Nb2GeB2 (R-3m) | DFT (r2SCAN) | ρ_calc 7.43 g/cm^3 | cohesive energy 6.38 eV atom⁻¹ | density of states at the Fermi level 0.441 per eV per atom
Mg2VN3 (Pna21) | DFT (r2SCAN) | magnetization M 0.00 μB per atom